EtOH adsorbed on graphite(0001), molecular adsorption, coverage 0.77 nm⁻²; r2SCAN+rVV10; minimum nonbonded H(ads)···C(surf) distance: 2.72 Å
cubic Y2O3 (Ia-3), F on O's site, net spin 1 μB at charge 0 and 0 μB at charge -1, in a metastable form at charge -1; HSE06 (remark: a lower electronic state was found; such barriers missed their lab check, and real ones can be far lower); classical thermal barrier for electron capture from the 1D configuration-coordinate model, starting charge state 0: 0.14 eV; nonradiative electron capture barrier in the Marcus approximation, charge state 0 before capture: 0.14 eV
F adatom on Mg(0001); RPBE (remark: not checked against measurements); E_ads (vs. isolated atom, negative = bound): -5.571 eV
alpha-Al2O3 (R-3c), F on O's site next to La on Al's site, charge -1, atom: O with 3 Al at 1.83 to 1.86 Å, 1 F at 2.22 Å and 1 La at 2.59 Å, 2.2 Å from the defect; HSE06 ΔSCF on r2SCAN geometries (remark: such values missed their lab check); O 1s core-level shift relative to the perfect crystal: -1.30 eV
Al(CH₃CH(CH₂)CH₃)Cl bound to the mixed Al–Ru termination of RuAl(110); rev-vdW-DF2; net atoms-in-molecules (AIM) charge of the adsorbate: 0.48 e; ΔΦ upon adsorption (1 adsorbate per 1.01 nm²): -0.35 eV; harmonic ν_max of the adsorbate: 3003 cm^-1
rhodium metal (Rh) (Fm3̄m, No. 225), free-standing 1.21 nm thick (110) film, thickness: 9 atomic layers, top-side adsorbate: ordered H at 9.8 atoms/nm², temperature: 300 K, transport direction: [001]; RPBE on rescaled r2SCAN geometries (remark: not checked against measurements; functionals differ widely on its moments); ballistic conductance normalised to width: 20.9 G₀/nm; specific ballistic conductance G_b/A: 1.32 ×10¹⁵ S/m²; ballistic conductance per area normalized to the bulk value: 0.566; conductivity ratio σ/σ_bulk assuming equal, constant relaxation times: 0.312; ballistic conductance relative to the clean film along the same crystal direction: 0.830
HZO (HfZrO₄) (Pc, No. 7), Hf vacancy, M_tot = 1 μ_B at q = -3, M_tot = 0 μ_B at q = -4; r2SCAN (remark: one charge is never the lowest (negative U); such energies were too low in their lab check); E_em for electron capture at q = -3 (vertical, if radiative): 1.92 eV; vertical optical ionization energy, electron to the conduction band, initial charge state -4: 4.27 eV
aqueous conversion of [Ge(C9H6NO)(OH)3] (trigonal bipyramidal, singlet, ligand bound by 1 phenolic O and 1 ring N) to [Ge(C9H6NO)(OH)3(H2O)] (octahedral, singlet, ligand bound by 1 phenolic O and 1 ring N), balanced by liquid water; ligand, in any protonation state: 8-hydroxyquinolinate; ωB97M-V/SMD//B3LYP-D4 with no outer waters (remark: not checked against measurements); standard Gibbs free energy change at 25 °C: 16.1 kJ mol⁻¹
cubic indium(III) oxide, vacancy-Mg pair (V_{In}–Mg_{In}), In sites with 6 O ligands, mean bond length 2.18 Å, and 6 O ligands, mean bond length 2.19 Å, net spin moment 2 μB when the charge is 0 and 1 μB when it is -1; HSE06 (remark: one vibration describes it poorly; from an extrapolated curve; such values missed their lab check); S_HR in charge state -1, from the geometry of charge state 0: 60
monoclinic zirconium dioxide, vacancy-Al pair (V_{O}–Al_{Zr}), charge 0, spin 1/2, on the O site with 3 Zr at a mean 2.09 Å, about C1 symmetry, nucleus: O with 4 Zr at 2.16 to 2.28 Å, 2.23 Å from the atom with the most spin; HSE06; smallest-magnitude principal value of the ¹⁷O hyperfine tensor: -5.22 MHz; ¹⁷O A-tensor eigenvalue of intermediate magnitude: -5.33 MHz; ¹⁷O principal hyperfine coupling constant (largest in magnitude): -9.48 MHz; core-polarization contribution to the ¹⁷O isotropic hyperfine coupling constant: 0.79 MHz
oxygen at the Σ5 (210)[001] symmetric tilt grain boundary in fcc gold, 0.76 nm² per solute atom; RPBE (remark: only its sign in r2SCAN was checked against measurements); Rice-Wang change in cleavage work per impurity atom (negative when embrittling), impurity left in place on cleavage: -0.81 eV
Ti(CH₂)(CH₃)* → Ti(CH₃)* + CH₂* on Si/Ti-terminated Ti₅Si₃(0001); r2SCAN+rVV10//rev-vdW-DF2 (remark: this method puts whole depositions too far uphill; run without spin, with rev-vdW-DF2's change with spin added; the program warned about an electronic state); reaction energy for separately adsorbed reactants and products: -0.29 eV
Ti(N(CH₃)₂)2(HCl)N on the N/Ti-terminated TiN(100) surface; optB88-vdW//rev-vdW-DF2 (remark: the same calculation in rev-vdW-DF2 missed its lab check; some starts fell apart, so it may be short-lived); ΔE_f (vs. Ti(s), CH₄(g), NH₃(g), HCl(g), H₂(g)): -0.15 eV
HfO₂(1̄11) (monoclinic, clean surface), Br atom (bonded to 2 Hf of the surface) of reacted Br2 (split into Br (on Hf) and Br (on O)), surface coverage 0.76 nm⁻²; r2SCAN ΔSCF on r2SCAN+rVV10 geometries (remark: not checked against measurements; other products may be lower); Br 3d5/2 binding energy minus that of Br bonded to Br in gaseous Br₂: -3.77 eV; initial-state Br 3d5/2 CLS vs Br bonded to Br in Br₂(g): -2.03 eV; screening contribution to the Br 3d5/2 binding energy shift vs. Br bonded to Br in gaseous Br₂: -1.74 eV
near-surface O diffusion into the Si-terminated Mo₃Si(110) slab, 10.3 O/nm² (7/cell), weakest-bound adatom, surface → subsurface (≤ 2.15 Å deep), most stable site of each, rest on the surface; RPBE on rescaled rev-vdW-DF2 geometries (remark: not checked against measurements); overall classical barrier height (ZPE excluded): 2.10 eV
rock salt Zn0.67Mg0.33O with Se on 4.17% of the anion sites, fully relaxed, single Zn₃₂Mg₁₆O₄₆Se₂ SQS; r2SCAN+rVV10 (remark: this method missed its lab check); energy referenced to the wurtzite polymorph: 84.5 meV per formula unit
the reaction SiBrI3* → SiBrI2* + I* on Si-terminated ZrSi2(021) (axes c < a < b); harmonic transition-state theory on RPBE//rev-vdW-DF2 (remark: no saddle, as the path falls straight to the products); lg(k_rev/s⁻¹) at 300 °C, site-normalised, unit coverages: -0.9; log10 of the reaction probability per gas-surface collision at 300 °C: -9.3
*Mo(HI)(NH)I → *Mo(NH)I + *HI on β-Mo₂N(001) (Mo/N-terminated); rev-vdW-DF2 (remark: this method puts whole depositions too far uphill; the program warned about an electronic state); reaction energy for separately adsorbed reactants and products: -0.35 eV
reaction Ni(CH3C(CH2)CH3)Cl* → NiCl* + CH3C(CH2)CH3* on Al-terminated NiAl(100); optB88-vdW//rev-vdW-DF2 (remark: this method puts whole depositions too far uphill; a bond is so stretched that an adsorbate may be little more than its pieces); reaction energy for separately adsorbed reactants and products: -0.26 eV
CH3CCH adsorbed on Al-terminated D023-ZrAl3(110); detailed balance with unit sticking on optB88-vdW//rev-vdW-DF2 (remark: the same calculation in rev-vdW-DF2 missed its lab check on binding energies); log10 k_des(200 °C) in s⁻¹: -6.9; log10 k_des(300 °C) in s⁻¹: -2.7; log10 k_des(400 °C) in s⁻¹: 0.3
non-crystalline Ga-Zn oxide of metal composition Ga:Zn = 1:5, O atom (bonded to 4 Zn; 3.20 Å from the defect) at interstitial H (charge -1; as a hydroxyl; nearest metals Zn at 2.5 Å, Zn at 2.5 Å, Zn at 2.8 Å, Zn at 2.9 Å and Ga at 3.0 Å); HSE06 on r2SCAN geometries (remark: such values missed their lab check; a learned potential made the glass; metals trap two of the electrons, and in HSE06 such forms are almost never as stable as charge +1; includes a lasting rearrangement of the glass); nuclear quadrupole coupling constant C_Q of ¹⁷O: -1.74 MHz
α-In₂Se₃-type monolayer AlInS₃ (S-Al-S-In-S, bottom to top), coherent polarization reversal at fixed lattice, polar form having its fourfold metal below; r2SCAN+rVV10 (remark: not checked against measurements); energy barrier to reverse the polar form: 342.07 meV per 5-atom cell; E_b (reversed → polar): 33.03 meV per 5-atom cell
hydroxylated (0001) surface of wurtzite ZnO with 5.6 bridging OH groups per nm², surface Zn atom (bonded to 4 O, and to Cl of the adsorbate; 1.0 Å below the adsorbate-free surface's top heavy atom) beside intact adsorbed BCl3, surface coverage 0.92 nm⁻²; HSE06 ΔSCF on r2SCAN+rVV10 geometries (remark: its lab check passed, but had no case like this; the slab has an unscreened polarization field; the slab's own field lowers the top's lines by roughly 0.2 eV against the substrate's; at best metastable, as a reacted form is lower; a bond of the surface opens); Zn 2p3/2 chemical shift referenced to the substrate's own Zn 2p3/2 line: 0.08 eV
h-boron nitride, C-B pair (C_{N}–B_{N}), charge state 0, total spin S = 1/2, near-C1 symmetry, experimental lattice constants; r2SCAN on HSE06 geometries; total net spin on boron atoms: 0.77 electrons; total net spin on carbon atoms: 0.08 electrons; total net spin on nitrogen atoms: 0.15 electrons
Mo-doped Rh(111)/bilayer graphene coincidence interface, 1 solute atom/0.81 nm², supercell matching 13:16 surface cells, rotation θ = 13.9°, ε(graphene) = -1.6%, -1.6%; RPBE+D4 (remark: the same calculation in r2SCAN missed its lab check; an idealized interface, with no sites tried inside the graphene; its dispersion energy is unsure; its electronic state is unsure); change in ideal work of separation per segregant atom, Rice-Wang thermodynamic model, segregant on the Rh fracture surface (negative if embrittling): 0.07 eV
tantalum mononitride (TaN) (P6̄2m, No. 189), S trapped at a vacancy of Ta, energetically most favorable Ta site, S adjacent to 1 Ta and 3 N, including the cost of creating the vacancy, H₂S as S source with H₂ as by-product, elemental Ta reference; RPBE on rescaled r2SCAN geometries (remark: not checked against measurements); solution energy without ZPE correction: 5.35 eV; zero-point-corrected dissolution energy (zero-point term from r²SCAN): 5.27 eV
bare GaN(10-10), F atom (in C5HF6O2; bonded to C; F-C 1.31 Å; one of 2 alike) of reacted hexafluoroacetylacetone (enol) (split into C5HF6O2 (on Ga and N) and H (on N)), coverage 1.01 per nm²; HSE06 ΔSCF on r2SCAN+rVV10 geometries (remark: its lab check passed, but had no case like this; other products may be lower); F 1s core ionization energy (relative to the vacuum level of the surface with no adsorbate, calibrated using one experimental peak): 693.61 eV
reaction Ti(N(CH3)2)3(Cp)* → Ti(N(CH3)2)2(Cp)* + N(CH3)2* on Si/Ti-terminated C54-TiSi2(131) (axes a < b < c); harmonic transition-state theory on optB88-vdW//rev-vdW-DF2 (remark: the same calculation in rev-vdW-DF2 missed its lab check on barriers; an adsorbate's ring lies on the surface, and has nearly left its metal); log10 of the rate constant of the forward reaction in s⁻¹ at 200 °C: 3.6; log10 of the rate constant of the forward reaction in s⁻¹ at 300 °C: 5.3; log10 of the rate constant of the forward reaction in s⁻¹ at 400 °C: 6.5
near-interface Ge dangling bond with two Si and one Ge back-bonds at SiO₂ on strain-relaxed Si₀.₅Ge₀.₅(001), Si₀.₅Ge₀.₅ side of interface 2, d = 0.6 Å; HSE06 (remark: one site in one model; one charge is only metastable; this method failed its lab check on Si and SiC); energy of the +1/0 transition level relative to the valence-band edge of Si₀.₅Ge₀.₅: -0.34 eV
a-Ga₂O₃, O atom (bonded to 3 Ga at 1.88 to 1.95 Å), quenched structure 6, no defects; LAK on r2SCAN geometries (remark: such values missed their lab check; a learned potential made the glass); nuclear quadrupole coupling constant C_Q of ¹⁷O: 5.25 MHz
interstitial H near the interface of HfO2 on Ga-terminated GaAs(001), 2.5 Å into the GaAs from interface 2, the lower cation-terminated (001) face of GaAs against HfO2, bonded to 1 As at charge +1, bonded to 1 Ga at charge -1; HSE06 (remark: one site in one model; a metastable level; this method missed its lab check; includes rebonding); vertical charge transition level above the GaAs VBM (charge 0 → +1): 0.44 eV; E(q = +1, geometry of q = 0) − E(q = +1, relaxed geometry): 0.77 eV; 1D configuration coordinate offset ΔQ, charge states +1/0: 15.9 amu^½ Å
AlN(0001) with 0.75 ML OH and 0.25 ML H₂O on top Al sites, recoil ejection of Al(OH2) from the surface, COM kick to Al(OH₂) along the outward normal, 3 Al-N bonds to slab, group's Al at depth 2.36 Å from topmost atom, A_cell = 1.00 nm², T = 0 K; r2SCAN; mean length of its Al–N bonds with the surface prior to the kick: 1.87 Å; length of the group's internal Al-O bond before the kick: 1.86 Å; mean oxygen-hydrogen bond length within the group before the kick: 1.01 Å; sum of Bader charges over the group's atoms prior to recoil: 2.36 e; Bader effective charge of the struck aluminum atom before momentum transfer: 2.41 e; avg. Bader charge (bonded N neighbors, pre-kick): -2.38 e